amorphous InGaZnO4 with a low mass density of 5.53 g cm⁻³, O atom (of a hydroxyl; neighbours Zn at 2.09 Å (which has 4 O), Ga at 2.11 Å (5 O), In at 2.15 Å (5 O); H at 0.993 Å; 0.99 Å from the defect) at interstitial H (charge +1; as a hydroxyl; nearest metals Zn at 2.5 Å, In at 2.6 Å, Zn at 2.6 Å, Ga at 2.7 Å and Zn at 2.9 Å) / r2SCAN with a full core hole (remark: such values missed their lab check; a learned potential made the glass; the structure isn't a minimum in HSE06; includes a lasting rearrangement of the glass) / E_onset(with defect) − E_onset(without defect) for the same atom's O K-edge absorption: 1.68 eV / O K-edge absorption centroid shift relative to the same atom without the defect: 1.09 eV